Computed values

Within RPBE, a neutral vacant O site (site 4 of 5) in monoclinic In2GeSiO7 in #8 (33-atom cell, from the pure elements) (remark: doubtful: it includes the strain energy of another functional's geometry) is found to have a ΔEf of 4.54 eV.
Within RPBE, a neutral vacant In site in hexagonal ordered Mg1.5Zn0.5In in #189 (36-atom cell, from the pure elements) (remark: doubtful: it includes the strain energy of another functional's geometry) is found to have a ΔEf of 0.25 eV.
Within PBE, a neutral Si vacancy (site 4 of 4) in Si in P-1 (32-atom cell, from the pure elements) (remark: doubtful: it includes the strain energy of another functional's geometry) is found to have a ΔEf of 2.50 eV.
A neutral Se self-interstitial in orthorhombic ordered MoSe1.5Te0.5 in #31 (24-atom cell, from the pure elements) was studied in MACE-MPA-0+D3(BJ) (machine-learned potential) (remark: doubtful: the cells may differ in a second way, such as a distortion that only some of them made, so their differences needn't come from the stated change), where its ΔEf equals 1.75 eV.
Within PBE+D3(BJ), a neutral Cu interstitial in wurtzite CdTe in P63mc (36-atom cell, Te-rich) (remark: doubtful: it includes the strain energy of another functional's geometry) is found to have a ΔEf of 2.28 eV.
A neutral vacant P site (site 2 of 2) in orthorhombic MgSiP2O8 in #38 (24-atom cell, from the pure elements) was studied in r²SCAN (remark: doubtful), where its ΔEf equals 12.99 eV.
A neutral Co-on-Be antisite in cubic BeCo2Si in #225 (32-atom cell, from the pure elements) was studied in PW91 (remark: doubtful: it includes the strain energy of another functional's geometry), where its ΔEf equals 2.13 eV.
A neutral Al vacancy (next to 2 Al and 1 Cu) in Hf2CuAl3 in Cm (36-atom cell, from the pure elements) was studied in PBEsol, where its ΔEf equals 2.45 eV.
Within r²SCAN, a neutral Ti-on-Pb antisite in orthorhombic PZT 50/50 in #25 (30-atom cell, from the pure elements) (remark: doubtful: it includes the strain energy of another functional's geometry) is found to have a ΔEf of -1.42 eV.
A neutral Se-on-Zr antisite in trigonal ZrSeTe in #156 (27-atom cell, from the pure elements) was studied in MACE-MPA-0 (machine-learned potential) (remark: doubtful: it includes the strain energy of another functional's geometry), where its ΔEf equals 3.77 eV.
Within MACE-MPA-0 (machine-learned potential), a neutral vacant S site (next to 3 W) in hexagonal WVS4 in #187 (24-atom cell, from the pure elements) (remark: doubtful: it includes the strain energy of another functional's geometry) is found to have a ΔEf of 2.64 eV.
Within PBE, a neutral vacant Ti site in FeB-type titanium monosilicide in #62 (32-atom cell, Si-rich) is found to have a ΔEf of 1.71 eV.
A neutral vacant In site (site 1 of 4) in trigonal In4Te2SeS in #156 (32-atom cell, from the pure elements) was studied in PBE+D3(BJ), where its ΔEf equals 2.49 eV.
Within MACE-MPA-0+D3(BJ) (machine-learned potential), a neutral vacant N site (3-fold site) in orthorhombic Si2CN4 in #41 (28-atom cell, from the pure elements) is found to have a ΔEf of 4.70 eV.
Within SevenNet-0 (machine-learned potential), a neutral vacant O site (site 3 of 4) in monoclinic LuScSi2O7 in #5 (33-atom cell, from the pure elements) is found to have a ΔEf of 5.75 eV.
A neutral C vacancy (site 1 of 3) in Ti8C5 in R-3m (26-atom cell, C-rich) was studied in PET-OMat-S (machine-learned potential), where its ΔEf equals 2.66 eV.
A neutral O vacancy in rutile GeO2 in P42/mnm (24-atom cell, Ge-rich) was studied in PBE, where its ΔEf equals 1.85 eV.
Within AM05, a neutral Al vacancy in GaAlPSb in R3m (under -2.25% of biaxial strain in the (0001) plane (on the ordered crystal's own axes), 28-atom cell, from the pure elements) (remark: doubtful: it includes the strain energy of another functional's geometry) is found to have a ΔEf of 0.73 eV.
Within PBEsol, a neutral Ge vacancy (site 1 of 6) in SiGe in P3m1 (36-atom cell, Si-rich) (remark: doubtful) is found to have a ΔEf of 3.22 eV.
Within PBEsol, a neutral Si vacancy in TiSiC2 in P3m1 (36-atom cell, from the pure elements) is found to have a ΔEf of 5.08 eV.
Within PBE, a neutral N-on-Al antisite in wurtzite aluminum nitride (36-atom cell, Al-rich) (remark: doubtful: it includes the strain energy of another functional's geometry) is found to have a ΔEf of 12.51 eV.
A neutral vacant Mo site (next to 4 Ir and 8 Mo) in tetragonal Mo6IrCu in #123 (32-atom cell, from the pure elements) was studied in PBE, where its ΔEf equals 2.36 eV.
A neutral Ge vacancy (next to 3 Ge and 1 Si) in Ge2SiC in P3m1 (32-atom cell, from the pure elements) was studied in PBE+D3(BJ) (remark: doubtful: it includes the strain energy of another functional's geometry), where its ΔEf equals -1.86 eV.
Within PBEsol, a neutral P self-interstitial in cubic In4N3P in #215 (32-atom cell, from the pure elements) is found to have a ΔEf of 1.50 eV.